Calculated properties

crystal, case, method, remark, result
a-SiO2 functionalized with OH at 4.1 groups/nm², "C atom (in a molecule with no bond to the surface; bonded to 3 H and Hf; C-Hf 2.27 Å) of intact adsorbed HfCp2Me2, coverage 0.69 per nm²", PBEsol ΔSCF on r2SCAN+rVV10 geometries, "not checked against measurements; one small patch, and a learned potential made the glass; the surface is metastable, as it has a lower form", core-level C 1s binding-energy shift (relative to C bonded to 3 H and Hf in gaseous HfCp2Me2) 0.12 eV
clean Ru(0001) surface, "C atom (in C2H6Si; bonded to 3 H and Si, and to Ru of the surface) of the adsorbed product of the step SiMe3* → SiMe2* + Me* (earlier: SiMe3(NMe2) dissociates at its bond to NMe2), coverage 0.99 per nm²", r2SCAN ΔSCF on r2SCAN+rVV10 geometries, not checked against measurements; the product may have lower forms, "C 1s BE shift from C attached to 3 H and one Si in TMSDMA vapor, after addition of the adsorbate-free substrate's work function -0.97 eV; initial-state contribution to ΔEB(C 1s), referred to the vacuum level by adding the adsorbate-free slab's work function, relative to the C site with one Si and 3 H neighbors in (CH3)3SiN(CH3)2(g) 1.88 eV; final-state contribution to the C 1s core-level shift relative to C bonded to 3 H and Si in gas-phase SiMe3(NMe2) (work function of the adsorbate-free surface added) -2.85 eV"
a-HfO2 functionalized with OH at 6.7 groups/nm², "C atom (bonded to 3 H and C; the higher in binding energy of 2 such) of intact adsorbed iPrOH, coverage 0.84 per nm²", PBEsol ΔSCF on r2SCAN+rVV10 geometries, "not checked against measurements; one small patch, and a learned potential made the glass", core-level C 1s binding-energy shift (relative to C bonded to 3 H and C in gaseous iPrOH) -0.96 eV
clean Mo(110) surface, "C atom (bonded to H and 2 C, and to Mo of the surface; one of 2 alike) of intact adsorbed HfCp2Me2, coverage 0.89 per nm²", PBEsol ΔSCF on r2SCAN+rVV10 geometries, "not checked against measurements; partly dissociated, with a bond stretched by over 18%; at best metastable, as a reacted form is lower", "core-level C 1s binding-energy shift (relative to C bonded to H, 2 C and Hf in gaseous HfCp2Me2, after adding the adsorbate-free surface's work function) -1.35 eV"